Computed values

GeO (Pmn21), sheet, 4 layers by HISS -> calculated smallest direct gap 2.942 eV